Calculated properties

compound; space group; system; method; lowest optical phonon frequency at Γ (imaginary shown as negative) [cm⁻¹]; orientationally averaged electronic relative permittivity ε_r,∞; isotropically averaged refractive index n(λ → ∞); refractive index difference n_e − n_o
LiZn2ScO4; I-42m; on the lattice of LiZn2AlO4; r2SCAN+D3(BJ); 147.4; 3.724; 1.930; 0.010